| Compound | Case | Theory | Remark | Barrier to hop into a neighbouring Mo vacancy [eV] |
|---|---|---|---|---|
| substitutional rhenium on an molybdenum site in a-MoN | mean over sites | RPBE on r2SCAN geometries | not checked against measurements; a learned potential made the glass; sites were chosen for an easy hop of the host's atom | 1.30 |